r2SCAN+rVV10 gives recoil-free γ-ray resonance absorption by antimony-121 in NaSn2Sb2 in R-3m an isomer shift against InSb (Sb) of -0.45 mm/s, a quadrupole coupling (Sb) of 2.91 mm/s, a field gradient Vzz (Sb) of -6.65 ×10²¹ V/m² and a field gradient's asymmetry (Sb) of 0.00.
DFT-r2SCAN predicts that recoil-free γ-ray resonance absorption by antimony-121 in Ta3Sb(PO4)6 in R3 has an isomer shift against InSb (Sb) of -12.94 mm/s, a quadrupole coupling (Sb) of 1.22 mm/s, a field gradient Vzz (Sb) of -2.78 ×10²¹ V/m² and a field gradient's asymmetry (Sb) of 0.00.
r2SCAN+rVV10 gives recoil-free γ-ray resonance absorption by antimony-121 in KCaSbI6 in P312 an isomer shift against InSb (Sb) of -8.57 mm/s, a quadrupole coupling (Sb) of 0.10 mm/s, a field gradient Vzz (Sb) of -0.23 ×10²¹ V/m² and a field gradient's asymmetry (Sb) of 0.00.
r2SCAN+rVV10 gives recoil-free γ-ray resonance absorption by antimony-121 in Y2BiSb in R-3m an isomer shift against InSb (Sb) of 1.50 mm/s, a quadrupole coupling (Sb) of 0.18 mm/s, a field gradient Vzz (Sb) of -0.40 ×10²¹ V/m² and a field gradient's asymmetry (Sb) of 0.00.
r2SCAN+rVV10 predicts that recoil-free γ-ray resonance absorption by antimony-121 in Tl3PuSb2Te6 in C2/m has an isomer shift against InSb (Sb) of -6.75 mm/s, a quadrupole coupling (Sb) of 1.32 mm/s, a field gradient Vzz (Sb) of -3.01 ×10²¹ V/m² and a field gradient's asymmetry (Sb) of 0.25.
DFT-r2SCAN gives recoil-free γ-ray resonance absorption by antimony-121 in Li5SbS3I2 in Pnnm an isomer shift against InSb (Sb) of -3.57 mm/s, a quadrupole coupling (Sb) of 11.82 mm/s, a field gradient Vzz (Sb) of -27.0 ×10²¹ V/m² and a field gradient's asymmetry (Sb) of 0.02.
DFT-r2SCAN gives recoil-free γ-ray resonance absorption by antimony-121 in Pd9Cu2Sb in P4/mmm an isomer shift against InSb (Sb) of 0.72 mm/s, a quadrupole coupling (Sb) of 0.80 mm/s, a field gradient Vzz (Sb) of -1.83 ×10²¹ V/m² and a field gradient's asymmetry (Sb) of 0.00.
r2SCAN+rVV10 predicts that recoil-free γ-ray resonance absorption by antimony-121 in Ba4SbAs2 in I-42d has an isomer shift against InSb (Sb) of 0.72 mm/s, a quadrupole coupling (Sb) of -0.66 mm/s, a field gradient Vzz (Sb) of 1.50 ×10²¹ V/m² and a field gradient's asymmetry (Sb) of 0.00.